Within r²SCAN+rVV10, the N2O adsorption complex on an isolated two-dimensional WSe2 single layer (associative (non-dissociative) adsorption at 0.66 nm⁻²) is found to have a closest-contact distance between adsorbate N and surface Se atoms not bonded to each other of 3.55 angstrom, a largest change in d(N–O) from the free to the adsorbed molecule of 0.001 angstrom and a maximum change in N–N bond length upon adsorption of 0.000 angstrom.